First-principles data

- TaReS3Se (space group #156): LDA atomic volume 18 Å3/atom
- Ge6S5Te (space group C2/m): M05-2X calculated VBM–CBM gap 2.3 eV
- CGe2Pb5 (space group #121): TPSS electronic density of states near the Fermi level (within about 0.4 eV) 0.274 states/eV per atom
- In5P2As3 (space group #8): GFN1-xTB (tight binding) atomic volume 27 Å3/atom